Relaxed structures from a DFT study of the gas-phase ligand exchange TaI5 + BCl3 → TaClI4 + BCl2I

They can include metastable forms and fragments. Learned potentials proposed many of the starting structures.

An intermediate (1 B, 3 Cl, 5 I and 1 Ta atoms, singlet), relaxed in ωB97X-D3(BJ):
10
pbc="F F F"
Ta 1.398 -0.177 -0.144
I 2.494 0.016 -2.492
I -0.54 -0.171 1.924
I 1.53 2.425 0.32
I 3.33 -0.769 1.463
I 0.636 -2.68 -0.507
Cl -2.828 1.833 0.519
B -2.05 0.264 0.205
Cl -3.11 -1.152 0.009
Cl -0.861 0.41 -1.296
